Computed values

HgZn4Te5 (R3m), at 1 GPa by DFT (PBEsol) (remark: without LO-TO splitting) => highest-frequency Γ mode without LO–TO splitting 200 cm^-1